DFT results

[HSE06] trigonal Sc4In2O9 (P-3c1, #165): calculated E_g = 5.40 eV
[HSE06+D3] rhombohedral MgIn2Se4 (R-3m, #166): calculated E_g = 1.39 eV
[r2SCAN] Mg2ZnSbAs (P3m1): calculated E_g = 0.24 eV
[r²SCAN+rVV10] monoclinic LiAg3Si2O6 (P2_1, #4): calculated E_g = 1.55 eV